First-principles data

At the r²SCAN level, the (100) surface plane of orthorhombic SnSi3 (Pmmn, #59) (10.1 Å film, hydrogen-capped) shows a conduction band minimum below the vacuum level of 3.5 eV.
At the PBEsol level, the (100) surface plane of orthorhombic Ni2LaSbN (Cmcm, #63) (3.8 Å film) shows an average DOS within approximately ±0.2 eV of the Fermi level of 0.583 states/eV per atom.
According to MVS, triclinic Pb6SSeTe4 (P1, #1) has a computed maximum gap around the Fermi energy of 1.105 eV and a computed HOMO-LUMO gap of 1.105 eV.
According to PBEsol, tetragonal LaBa8 (I4/mmm, #139) has a computed electronic band gap of 0.0 eV.